Simulation summary

When PtSrSb [P-6m2] is calculated with r²SCAN+SOC (remark: doubtful: it includes the strain energy of another functional's geometry), the formation energy from the elements is -1.05 eV/atom.